First-principles data

| Formula | Case | Functional | E_mix (reference: BiSbTe3 and BiSbSe3 sheets of the same type) [meV atom⁻¹] |
|---|---|---|---|
| ordered BiSbTe0.5Se2.5 | 2D form | CHGNet 0.3.0 (machine-learned potential) | -2.909 |
| BiSbTe2Se | 2D form | CHGNet 0.3.0 (machine-learned potential) | -7.832 |